Calculated properties

* reaction Al(EtCp)Cl* → Al(EtCp)* + Cl* on Al-terminated NiAl(100): RPBE//rev-vdW-DF2 (remark: this method puts whole depositions too far uphill; an adsorbate's ring lies on the surface, and has nearly left its metal) ΔEr (each adsorbed species calculated separately) -0.16 eV
* the gas-phase silylation Ti(CH3CH(CH3)O)4 + SiH4 → Ti(CH3CH(CH3)O)3(SiH3) + CH3CH(CH3)OH: PW6B95-D3(BJ)//ωB97X-D3(BJ) (remark: not checked against measurements) enthalpy of activation at 298 K (singlet pathway, from separated reactants) 151.7 kJ/mol
* free-standing HfO2 slab (parent phase: polar orthorhombic Pca21, orientation: (101), cation layers: 8), polar axis [001], (1×2) surface cell of 73 Å² with 3 × (OH⁻ adsorbed on the P+ surface, H⁺ on the P− surface): r2SCAN+rVV10 (remark: not checked against measurements; the bare film is only metastable; sensitive to the arrangement of H) ionisation energy minus that of the adsorbate-free film (taken from the bulk valence band edge, mean of both sides) -0.57 eV
* amorphous CaMgSi2O6, reaction Mg-O + NH3 → Mg-NH2 + H-O of one molecule with one Mg-O bond, at one 2.01 Å bond picked for a low transition state, with the attacked Mg bonded to 4 O, and the leaving O to 1 Si, 2 Mg and 1 Ca at angles of 87°, 113° and 126° to the bond: r2SCAN on r2SCAN+rVV10 geometries (remark: the same calculation in r2SCAN+rVV10 missed its lab check on reaction energies; a learned potential made the glass; other bonds change too; the search is unsure in glasses with a metal) product-state energy with the free molecule plus empty glass as the zero of energy (negative = more stable) 0.55 eV
* Sn at the coincidence interface of Ru(0001) with Ta-terminated WC-type TaN(0001), one solute atom per 1.01 nm², matched at 16:13 surface cells, rotated by 13.9°, TaN strained by 2.2% and 2.2%: r²SCAN (remark: not checked against measurements; an idealized interface, with no sites tried inside the TaN; the host has moments that may be an artifact; the conductor would break within itself first) free-surface segregation energy of a substitutional solute in bulk ruthenium, segregated to the TaN fracture surface (negative if bound) -2.05 eV
* OH⁻-mediated Ge–Si bond scission in the SiGe model cluster GeH2(SiH3)-SiH3 in water, 4 additional explicit water molecules, 1 M etchant, direct pathway without adduct formation: ωB97M-V/C-PCM//B3LYP-D4 (remark: this method missed its lab check; no saddle was found, so a constrained structure stands in for it) free energy of activation for the first step (Ge–O bond formation with Ge–Si bond scission and H transfer) measured from the separated reactants at 25 °C 117.7 kJ/mol
* amorphous phase of HfAl2O5, reaction Hf-O + NH3 → Hf-NH2 + H-O of one molecule with one Hf-O bond, at one representative 2.12 Å Hf–O bond, attacked Hf coordinated by 6 O, leaving O by 2 Al and 1 Hf at 117° and 132° to that bond: PBE0-D3(BJ) on r2SCAN+rVV10 geometries (remark: a learned potential made the glass) calculated electronic gap of the cell at k = 0 before the gas molecule enters 6.58 eV, calculated Eg (supercell, Γ, pre-reaction complex) 6.68 eV
* MoNF5* + H* → MoNF4* + HF* on the Mo/N-terminated β-Mo2N(001) surface: r2SCAN+rVV10//rev-vdW-DF2 (remark: this method puts whole depositions too far uphill; may include the slab's own magnetism) ΔEr (each adsorbed species calculated separately) 0.24 eV